| Formula | Symmetry | Case | Method | Remark | Result |
|---|---|---|---|---|---|
| BaRh2Zn (11-20) surface | R-3m, rhombohedral | film 11.1 angstroms in thickness | r2SCAN meta-GGA | - | mean distance to the nearest neighbour 2.617 Å; distance between the film's outermost nuclei 9.351 Å; shortest distance between two atoms 2.492 Å |
| V9Te7Se | P1, triclinic | - | HSE06 hybrid DFT | doubtful: the cells may differ in a second way, such as a distortion that only some of them made, so their differences needn't come from the stated change | density of states within about 0.4 eV of the Fermi level 0.392 states/eV per atom |